CoSi₄ (I4₁/amd, tetragonal) was studied in r2SCAN meta-GGA, where its density equals 4.10 g cm⁻³, its E_hull (compound itself excluded from the hull) equals 181 meV atom⁻¹, its atomization energy per atom equals 4.74 eV/atom and its D(EF) equals 0.26 per eV per atom.

Within r2SCAN meta-GGA, GdMgBO4 (Pnma) is found to have a density of 5.62 g cm⁻³, an E_hull (compound itself excluded from the hull) of 56 meV atom⁻¹ and an atomization energy per atom of 6.48 eV/atom.